Calculated properties

r2SCAN+rVV10 gives BaCdOTe (No. 186) an ab-plane effective electron mass of 0.20 m0 and an electron effective mass m_e* along the c direction of 0.31 m0.
r²SCAN predicts that Sr2OClF (No. 12) has an electron m* at 12° relative to the a axis of 0.45 m0, a b-axis electron effective mass of 0.51 m0 and an electron effective mass at 12° from c* of 0.55 m0.